Simulation summary

1. a-ZnSnO$_3$, reaction Sn-O + NH3 → Sn-NH2 + H-O of one molecule with one Sn-O bond, at one 2.03 Å bond picked as typical, with the attacked Sn bonded to 6 O, and the leaving O to 1 Zn and 2 Sn at angles of 106° and 128° to the bond: r2SCAN+rVV10 (remark: this method missed its lab check on reaction energies; a learned potential made the glass; other bonds change too; the search is unsure in glasses with a metal; the energy may include a settling of the glass) Δ$_r$G at 25 °C and gas partial pressures of 1 bar each 2.66 eV, Δ$_r$G at 400 °C and gas partial pressures of 1 bar each 3.36 eV, Δ$_r$G at 900 °C and gas partial pressures of 1 bar each 4.25 eV
2. amorphous TeO2, reaction Te-O + NH3 → Te-NH2 + H-O of one molecule with one Te-O bond, at one 1.84 Å bond picked for a low transition state, with the attacked Te bonded to 4 O, and the leaving O to 1 Te: r2SCAN+rVV10 (remark: this method missed its lab check on reaction energies; a learned potential made the glass; the attacked bond doesn't fully break) Δ$_r$G at 25 °C and gas partial pressures of 1 bar each 1.00 eV, Δ$_r$G at 400 °C and gas partial pressures of 1 bar each 1.64 eV, Δ$_r$G at 900 °C and gas partial pressures of 1 bar each 2.44 eV
3. a-Zr$_2$Al$_2$O$_7$, reaction Zr-O + HBr → Zr-Br + H-O of one molecule with one Zr-O bond, at one 2.11 Å bond picked as typical, with the attacked Zr bonded to 7 O, and the leaving O to 1 Al and 2 Zr at angles of 107° and 115° to the bond: r2SCAN+rVV10 (remark: this method missed its lab check on reaction energies; a learned potential made the glass; other bonds change too; the search is unsure in glasses with a metal; the molecule falls apart with no barrier; the attacked bond doesn't fully break) Δ$_r$G at 25 °C and gas partial pressures of 1 bar each 3.48 eV, Δ$_r$G at 400 °C and gas partial pressures of 1 bar each 4.13 eV, Δ$_r$G at 900 °C and gas partial pressures of 1 bar each 4.98 eV
4. a-As$_2$Se$_3$, reaction As-Se + NH3 → As-NH2 + H-Se of one molecule with one As-Se bond, at one 2.41 Å bond picked as typical, with the attacked As bonded to 3 Se, and the leaving Se to 2 As at an angle of 94° to the bond: r2SCAN+rVV10 (remark: this method missed its lab check on reaction energies; a learned potential made the glass) Δ$_r$G at 25 °C and gas partial pressures of 1 bar each 1.63 eV, Δ$_r$G at 400 °C and gas partial pressures of 1 bar each 2.18 eV, Δ$_r$G at 900 °C and gas partial pressures of 1 bar each 2.87 eV
5. a-MgSiO$_3$, reaction Si-O + HBr → Si-Br + H-O of one molecule with one Si-O bond, at one 1.61 Å bond picked as typical, with the attacked Si bonded to 4 O, and the leaving O to 1 Si and 2 Mg at angles of 112° and 125° to the bond: r2SCAN+rVV10 (remark: this method missed its lab check on reaction energies; a learned potential made the glass; other bonds change too; the search is unsure in glasses with a metal; the molecule splits at another bond first; counted from a lower form of the glass) Δ$_r$G at 25 °C and gas partial pressures of 1 bar each 1.91 eV, Δ$_r$G at 400 °C and gas partial pressures of 1 bar each 2.51 eV, Δ$_r$G at 900 °C and gas partial pressures of 1 bar each 3.27 eV
6. amorphous SiO$_2$ (OH/Si = 1/6, modeled as Si$_{36}$O$_{75}$H$_6$), reaction Si-O + H2S → Si-SH + H-O of one molecule with one Si-O bond, at one 1.61 Å bond picked for a low product, with the attacked Si bonded to 4 O, and the leaving O to 2 Si at an angle of 141° to the bond: r2SCAN+rVV10 (remark: this method missed its lab check on reaction energies; the glass is a bond-switching model) Δ$_r$G at 25 °C and gas partial pressures of 1 bar each 0.75 eV, Δ$_r$G at 400 °C and gas partial pressures of 1 bar each 1.35 eV, Δ$_r$G at 900 °C and gas partial pressures of 1 bar each 2.09 eV
7. a-In$_2$O$_3$, reaction In-O + CH3OH → In-OCH3 + H-O of one molecule with one In-O bond, at one 2.12 Å bond picked for a low product, with the attacked In bonded to 6 O, and the leaving O to 4 In at angles of 94°, 94° and 115° to the bond: r2SCAN+rVV10 (remark: this method missed its lab check on reaction energies; a learned potential made the glass; other bonds change too; the search is unsure in glasses with a metal; the molecule splits at another bond first; the attacked bond doesn't fully break) Δ$_r$G at 25 °C and gas partial pressures of 1 bar each 1.04 eV, Δ$_r$G at 400 °C and gas partial pressures of 1 bar each 1.78 eV, Δ$_r$G at 900 °C and gas partial pressures of 1 bar each 2.72 eV
8. a-SnO$_2$, reaction Sn-O + HBr → Sn-Br + H-O of one molecule with one Sn-O bond, at one 2.23 Å bond picked for a low transition state, with the attacked Sn bonded to 6 O, and the leaving O to 3 Sn at angles of 99° and 147° to the bond: r2SCAN+rVV10 (remark: this method missed its lab check on reaction energies; a learned potential made the glass; other bonds change too; the search is unsure in glasses with a metal; the molecule splits at another bond first; the energy may include a settling of the glass) Δ$_r$G at 25 °C and gas partial pressures of 1 bar each 1.21 eV, Δ$_r$G at 400 °C and gas partial pressures of 1 bar each 1.82 eV, Δ$_r$G at 900 °C and gas partial pressures of 1 bar each 2.62 eV
9. porous organosilicate glass (SiCOH) with a CH3:Si ratio of 2:3 (Si$_{27}$C$_{18}$O$_{45}$H$_{54}$ model), reaction Si-O + H2S → Si-SH + H-O of one molecule with one Si-O bond, at one 1.63 Å bond picked for a low product, with the attacked Si bonded to 3 O and 1 C, and the leaving O to 2 Si at an angle of 151° to the bond: r2SCAN+rVV10 (remark: this method missed its lab check on reaction energies; the glass is a bond-switching model) Δ$_r$G at 25 °C and gas partial pressures of 1 bar each 0.75 eV, Δ$_r$G at 400 °C and gas partial pressures of 1 bar each 1.34 eV, Δ$_r$G at 900 °C and gas partial pressures of 1 bar each 2.06 eV